First-principles data

beta-Si3N4 (space group P63/m, No. 176), N(Si) center, total magnetic moment 1 μB for q = 0 and 0 μB for q = -1, metastable configuration at q = 0
functional: HISS
remark: such values missed their lab check
Eem^vert (e⁻ capture, initial q = 0): 3.36 eV
vertical absorption energy for exciting an electron from the defect at charge -1 to the conduction band: 5.35 eV
vertical emission energy for radiative capture of a hole by the defect in charge state -1: 1.28 eV
vertical photoionization energy for hole emission from charge state 0: 3.26 eV

monoclinic HfO2 (space group P21/c), Sr on Hf's site, net spin 1 μB at charge -1 and 0 μB at charge -2
functional: DFT (r2SCAN)
remark: one charge is never the lowest (negative U); such energies were too low in their lab check
Eem^vert (e⁻ capture, initial q = -1): 2.74 eV

Si-I, Se(Si) center, spin magnetic moments of 1 and 0 μB in charge states +1 and 0, respectively
functional: DD-r²SCAN
remark: such values missed their lab check
Eem^vert (e⁻ capture, initial q = +1): 0.27 eV
vertical absorption energy for exciting an electron from the defect at charge 0 to the conduction band: 0.31 eV
vertical emission energy for radiative capture of a hole by the defect in charge state 0: 0.84 eV
vertical photoionization energy for hole emission from charge state +1: 0.88 eV

HfZrO4 (space group Pc), W on Hf's site, net spin 1 μB at charge +1 and 2 μB at charge 0
functional: HISS
remark: such values missed their lab check
Eem^vert (e⁻ capture, initial q = +1): 1.58 eV
vertical absorption energy for exciting an electron from the defect at charge 0 to the conduction band: 3.64 eV

corundum (Al2O3), Va(Al) center, spin magnetic moments of 1 and 0 μB in charge states -2 and -3, respectively
functional: DD-r²SCAN
remark: such values missed their lab check
Eem^vert (e⁻ capture, initial q = -2): 5.47 eV
vertical absorption energy for exciting an electron from the defect at charge -3 to the conduction band: 8.76 eV
vertical emission energy for radiative capture of a hole by the defect in charge state -3: 1.39 eV
vertical photoionization energy for hole emission from charge state -2: 4.68 eV

hexagonal La2O3 (space group P-3m1), vacancy of O, on the O site with 6 La neighbours at a mean 2.73 Å, net spin 0 μB at charge +2 and 1 μB at charge +1, in a metastable form at charge +2
functional: HISS
remark: such values missed their lab check
Eem^vert (e⁻ capture, initial q = +2): 1.24 eV
vertical absorption energy for exciting an electron from the defect at charge +1 to the conduction band: 3.21 eV

zinc-blende SiGe (space group F-43m), Tc on Si's site, an ordered alloy, net spin 2 μB at charge +1 and 1 μB at charge 0
functional: DD-r²SCAN
remark: such values missed their lab check
Eem^vert (e⁻ capture, initial q = +1): 0.96 eV
vertical absorption energy for exciting an electron from the defect at charge 0 to the conduction band: 1.09 eV
vertical photoionization energy for hole emission from charge state +1: 0.14 eV

alpha-quartz SiO2, S(O) center, spin magnetic moments of 0 and 1 μB in charge states +2 and +1, respectively
functional: hybrid DFT (HSE06)
remark: it has rearranged away from the named sites; the same atoms are lower as another defect; such energies were too low in their lab check
Eem^vert (e⁻ capture, initial q = +2): 4.09 eV
vertical photoionization energy for hole emission from charge state +2: 3.73 eV